Simulation summary

ordered zincblende SiGe, Li_i diffusion, singly positive by CCSD(T) embedded in RPA+ (remark: The region's orbitals weren't clearly set apart from the rest in both structures, so the two regions may not be alike; The program warned of embedding_orbital_count_uncertain) → migration energy Em for 3D transport 0.59 eV
strontium hydroxide (Sr(OH)2) (Pnma), hole self-trapping by r2SCAN → energy gain of the trapped state over the delocalized state 1.03 eV, level energy relative to the VBM (E − E_VBM) 2.77 eV, distortion energy E_dist 1.74 eV, hopping barrier 0.35 eV
zincblende boron arsenide, Hf_i diffusion, net charge 0 by r2SCAN → migration barrier for 3D percolation 2.35 eV
(10-11)-oriented MoRu7 surface (P-6m2), MoRu-terminated, with 2 Ru beneath and, on the other side, terminated by 2 Ru, with 2 Ru and 2 Ru beneath by r2SCAN → surface energy γ̄ (mean of top and bottom surfaces) 3.29 J/m², mean surface stress (fxx + fyy)/2 (tension positive) 3.0 N/m
(110)-oriented GeVO4 surface (Cmmm), O-terminated, with Ge beneath, from the bulk band edges by HSE06 → IP 8.90 eV
(102)-oriented CuHg2BSe4 surface (I-4), terminated by half a layer of Se, with 2 Se beneath by r2SCAN → electron work function 5.54 eV
Sc2Cr4Si5 (Ibam), neutral Si vacancy, site 8j at 0.08 0.56 0, Si-rich by r2SCAN → unrelaxed defect formation energy 2.18 eV, change in total magnetization 0.6 Bohr magnetons
(111)-oriented Tb3Tl5 surface (Cmcm), Tb-terminated, with Tb and 2 Tl beneath by r2SCAN → shift of the outer Tb atoms toward the vacuum, relative to the slab midplane -0.17 Å
(110)-oriented LaAgIn2 surface (Cmcm), La-terminated, with Ag beneath by r2SCAN → isotropic surface stress f (tensile positive) 0.7 N/m
Gd2S3-type Y2O3 (Pnma), interstitial O by HSE06 (remark: further charges may be stable) → ε(0/-2) − Ev 1.69 eV, Ec − ε(0/-2) 2.59 eV
alpha-gallia, gallium vacancy defect by HSE06 → 300 K emission peak width (FWHM) for capture of a CBM electron by the -2 charge state 0.73 eV
BaMnC (P4/nmm) by r2SCAN+rVV10 → net magnetization 0.00 μ_B/atom
LuNbO4 (P2/c), (11-1) surface, ending in O over 2 O by r2SCAN → shift of the outer O atoms toward the vacuum, relative to the slab midplane 0.14 Å
MgHgS2 (P3m1), S vacancy, site 1a at 0 0 0.63 by DD-RSH-CAM → ε(+2/0) − Ev 1.42 eV, Ec − ε(+2/0) 0.88 eV
Na2Mn(NH2)4 (P21/c), (10-1) surface, ending in H over H (out of NaNH), NH2 (out of NaN3H3), H, NaN2H (out of NaN3H3), NaN (out of NaNH) and Mn by r2SCAN → ESS − EV (filled surface states) 0.33 eV, isotropic surface stress f (tensile positive) 0.1 N/m
copper(I) dicyanamide (CuC2N3) (Cmcm), hydrogen interstitial defect, defect formation energy minimized over growth conditions by r2SCAN+rVV10 with HSE06 band edges → E_form (EF at midgap) 1.24 eV